First-principles data

Compound	Symmetry	System	Theory	Remark	Result
an SnS-type monolayer of SnSiSeTe (Si and Se above, Sn and Te below)	-	relaxed from a polar start	r²SCAN	not checked against measurements; the polarization's branch is taken from another method; another form is lower than the polar one	in-plane 2D polarization 496 pC/m; effective charge of a metal atom over its polar displacement 4.2 e
Ga–O bond cleavage in GaCl2(H2O)-OGa(OH)2(H2O) (a cluster model of Ga2O3) by OH⁻ in aqueous solution	-	3 additional explicit water molecules, 1 M etchant, hydrolysis	ωB97M-V/SMD//B3LYP-D4	this method missed its lab check; the change with temperature is unreliable; the metal has fewer neighbors than in many solids, so may react far more easily than its film; the metal may hold too few waters; ωB97M-V's barriers on metals are below measured ones; forms with a further bridge, which can be much lower, were left out	Gibbs energy barrier at 80 °C (largest rise from the reactants or any minimum reached first) 28.5 kJ/mol; log10 of the Eyring rate per bond in s⁻¹ (80 °C, 1 mol/L of etchant) 8.7
gaseous TeMe(NiPr2)	-	name: (diisopropylamido)(methyl)tellurium	PBE0-D3(BJ)//ωB97X-D3(BJ)	not checked against measurements; the ion is at best metastable	adiabatic ionization energy 6.76 eV
regular Si-N bond near the Si4O5N2/Si(001) interface	-	0.9 Å into the Si from interface 1, total charge 0, reaction: Si-N + H2 → Si-H + H-N	HSE06	one path at one site in one model; not checked against measurements	forward barrier 1.44 eV; reverse barrier 2.22 eV; reaction energy (final less initial state) -0.78 eV
SiGe (F-43m) with Cd replacing 1.56% of the Si atoms (3.7×10²⁰ cm⁻³)	-	ordered alloy, periodic dopants in charge state q = 0, undoped lattice parameters from r2SCAN, w/o SOC	TASK on r2SCAN geometries	not checked against measurements; its carriers are neither clearly free nor bound; the valence band edge is ill-defined	shift on doping of the lowest level into which the valence band edge splits (minority spin) -0.293 eV; spectral weight of the lowest level into which the valence band edge splits (minority spin) 42 %; shift on doping of the second-lowest level into which the valence band edge splits (minority spin) 0.323 eV; spectral weight of the second-lowest level into which the valence band edge splits (minority spin) 57 %
aqueous HF attack breaking the Si-O bond of Si(CH2CH2CF3)(OH)2-OSiH3 (cluster model of a low-k dielectric film or a silane monolayer)	-	extra explicit waters: 3, etchant: 1 M, mechanism: associative, path: alternative to the lowest found	ωB97M-V/C-PCM//B3LYP-D4	this method missed its lab check	Gibbs energy barrier at 25 °C (largest rise from the reactants or any minimum reached first) 77.6 kJ/mol
hydroxylated w-ZnO(0001) with a bridging OH coverage of 5.6 nm⁻²	-	surface Zn atom (bonded to 4 O; 1.3 Å below the adsorbate-free surface's top heavy atom; one of 4 alike) beside intact adsorbed HfCp(NMe2)3, θ = 0.92 nm⁻²	HSE06 ΔSCF on r2SCAN+rVV10 geometries	its lab check passed, but had no case like this; the slab has an unscreened polarization field; partly dissociated, with a bond stretched by over 18%; the slab's own field lowers the top's lines by roughly 0.2 eV against the substrate's; a bond of the surface opens; less sure, as electrons probably drifted into a level that the hole pulls down	core-level Zn 2p3/2 binding-energy shift (relative to the substrate's own line) 0.62 eV
Pd	Fm-3m	I migration by the interstitial mechanism, under 1 bar each of HI and H2, as if the solution stayed dilute and no compound formed	r2SCAN + harmonic transition-state theory	not checked against measurements; run without spin, though r2SCAN would give the crystal moments; the small cell strains the interstitial, raising its energy; the small cell strains the saddle, raising its energy; one saddle of the network is mostly a move of host atoms, with an assumed prefactor	log10 of the permeability in atoms/(m s) (100 °C) -47.2; log10 of the permeability in atoms/(m s) (400 °C) -18.1; log10 of the permeability in atoms/(m s) (800 °C) -4.6
cubic Y2O3	Ia-3	Ge on Y's site next to interstitial H, charge -1, spin 1/2, on the Y site with 6 O at a mean 2.28 Å, about C1 symmetry, nucleus: O with 3 Y at 2.17 to 2.24 Å, 3.18 Å from the atom with the most spin	r2SCAN on HSE06 geometries	this charge is never the stable one	quadrupole coupling eQVzz/h of ¹⁷O 0.85 MHz; net spin on the atom (in its Voronoi cell) 0.021 electrons
unpassivated clean AlN(10-10) surface	-	reaction Ga(C2H5)3(g) → Ga(C2H5)2* + C2H5* (dissociative adsorption; Ga(C2H5)2 goes to the N atom and C2H5 to the Al atom) at two top atoms that face each other across a trough (bare Al and bare N), surface cell area 1.23 nm²	r2SCAN+rVV10	not checked against measurements	adsorption energy before reaction (negative if bound) -2.64 eV; reaction energy (from the separated reactants to the product) -2.36 eV
BAs	F-43m	biaxial tension, ε_xx = ε_yy, σ_zz = 0, z ⊥ (111)	r²SCAN	-	strain energy (at 12% biaxial strain) 339.1 meV/atom; strain energy (at 14% biaxial strain) 437.5 meV/atom; strain energy (at 16% biaxial strain) 541.6 meV/atom; strain energy (at 18% biaxial strain) 649.4 meV/atom; strain energy (at 20% biaxial strain) 759.4 meV/atom; strain energy (at 22% biaxial strain) 870.2 meV/atom
Ge(100)-(2×1) slab with one OH at the same end of every dimer in a row and one H at the opposite end	-	Zn atom (in C2H5Zn; bonded to C, and to 2 O of the surface) of the adsorbed product of the step O-H* + ZnEt2 → O-ZnEt* + C2H6, θ = 0.78 nm⁻²	r2SCAN ΔSCF on r2SCAN+rVV10 geometries	not checked against measurements; the product may have lower forms	core-level Zn 2p3/2 binding-energy shift (relative to Zn bonded to 2 C in gaseous ZnEt2) -1.79 eV; initial-state part of the Zn 2p3/2 shift (relative to Zn bonded to 2 C in gaseous ZnEt2) -0.40 eV; final-state (screening) part of the Zn 2p3/2 shift (relative to Zn bonded to 2 C in gaseous ZnEt2) -1.39 eV
reactant-side complex (gas-phase silylation, ReCl5 + Si2H6 → Re(SiH3)Cl4 + SiH3Cl)	-	spin triplet	r2SCAN-D4//ωB97X-D3(BJ) (ωB97X-V for some structures)	not checked against measurements; strong spin-orbit coupling is left out	enthalpy at 298 K relative to the separated reactants -10.6 kJ/mol
In-Zn-O in the amorphous phase (In:Zn at. ratio 5:1)	-	In atom (bonded to 5 O; 3.18 Å from the defect) at an O vacancy holding one H (charge -1; as H on metal; the missing O was bonded to 3 In; nearest metals In at 1.7 Å, In at 1.9 Å, In at 2.3 Å, Zn at 3.0 Å and In at 3.8 Å)	r²SCAN	such values missed their lab check, which had only other elements; a learned potential made the glass; it may ionize in a larger cell; metals trap two of the electrons, and in HSE06 such forms are almost never as stable as charge +1	quadrupole coupling C_Q of ¹¹⁵In 237 MHz; field-gradient asymmetry η 0.76
Ti2AlC	P63/mmc	He trapped at a vacancy of C, He next to 3 Ti	RPBE on rescaled r2SCAN geometries	not checked against measurements	binding energy of interstitial He to the vacancy (positive if they attract, without zero-point energy) 0.11 eV; binding energy of interstitial He to the vacancy (positive if they attract, with zero-point energy from r2SCAN) 0.10 eV
SiO2(101) surface in the α-cristobalite phase with a silanol number of 4.9 OH/nm² (single silanols)	-	etch step (*CH2)2(*O)SiF + H(g) → (*CH2)2SiF• + *OH (H• breaking the Si-O back bond, from the O side; CH2 in place of two of the site's O neighbours), 1.63 nm² supercell	r2SCAN+rVV10	not checked against measurements	adsorption energy before reaction (negative if bound) -0.09 eV; reaction energy (from the separated reactants to the product) 1.06 eV; reaction energy (from the separated reactants to the product, at the best site found) 0.83 eV
zinc-blende ZnS	F-43m	Ga migration by the interstitial mechanism, path: the lowest for long-range travel, charge +3	r²SCAN	not checked against measurements	migration barrier 2.05 eV
α-Al2O3	R-3c	arsenic replacing aluminum, net spin moment: 0 μB for charge 0, 1 μB for charge -1	r²SCAN	such barriers missed their lab check, and real ones can be far lower	classical capture barrier from the configuration-coordinate curves (electron capture at charge 0) 0.02 eV; Marcus capture barrier (electron capture at charge 0) 0.01 eV
monoclinic HfO2	P21/c	Ca on Hf's site next to interstitial Cu, in its lowest form at each charge	r²SCAN	not checked against measurements	relaxation volume (charge -1, Fermi level at the valence band top) 14.3 Å³; relaxation volume (charge -1, Fermi level at the conduction band bottom) 13.4 Å³; slope of the formation energy with tensile biaxial strain in the (001) plane (charge -1, Fermi level at the valence band top) -259 meV/%; slope of the formation energy with tensile strain under uniaxial stress along [100] (charge -1, Fermi level at the valence band top) -119 meV/%
pristine Re(0001) surface	-	etch step CCl4(g) → CCl3 (on 2 Re) + Cl (on 3 Re), where the CCl3 is held only through its Cl, with no bond from its C to the surface (CCl4 breaking its C-Cl bond), surface unit cell of 1.05 nm²	RPBE//r2SCAN+rVV10	not checked against measurements	energy of the same dissociation (from the separated reactants to its lowest product found, which may be bonded otherwise than in the equation) -1.85 eV
clean monoclinic ZrO2(-111) surface	-	C atom (bonded to 3 H and N; C-N 1.47 Å; one of 9 alike) of intact adsorbed Ta(NMe2)5, θ = 0.75 nm⁻²	HSE06 ΔSCF on r2SCAN+rVV10 geometries	its lab check passed, but had no case like this; partly dissociated, with a bond stretched by over 18%	core-level C 1s binding energy (from the vacuum level of the adsorbate-free surface, calibrated to one measured line) 290.36 eV
Ga-Zn-O in the amorphous phase (Ga:Zn at. ratio 5:1)	-	O atom (bonded to 2 Ga and 1 Zn; 3.45 Å from the defect) at an O vacancy (charge +2; the missing O was bonded to 3 Ga; nearest metals Ga at 1.5 Å, Ga at 2.0 Å, Ga at 2.8 Å, Ga at 3.0 Å and Ga at 3.4 Å)	r²SCAN	not checked against measurements; a learned potential made the glass; without the cell's charged background, about 0.2 eV higher per unit of positive charge; with the core hole its sign may differ	initial-state O 1s binding-energy shift (relative to its element's mean in the defect-free film) -0.24 eV; initial-state O 1s binding-energy shift (relative to the same atom without the defect) -0.24 eV
4H-SiC	-	chlorine–vacancy defect pair (Cl_C–Vac_Si), C_h–Si_k site pair, total magnetization 1 μ_B (q = 0) and 0 μ_B (q = -1)	DD-r2SCAN + one-dimensional multiphonon theory with HSE06 coupling	other routes probably dominate; such values missed their lab check badly, and real capture can be far faster	direct multiphonon capture cross-section at 300 K (electron capture at charge 0) 2.6e-19 cm²
Ga-doped polar orthorhombic Hf0.5Zr0.5O2 (Pca2₁) with Ga on 12.5% of cation sites and charge-compensating vacancies on 3.12% of O sites	-	lattice-matched to the polar phase's (001) plane under -2% biaxial strain, own minimum-energy orientation, cation disorder from a single Hf14Zr14Ga4O62 SQS	r²SCAN	not checked against measurements	shortest edge of the pseudocubic cell 4.926 Å; middle edge of the pseudocubic cell 5.166 Å; longest edge of the pseudocubic cell 5.291 Å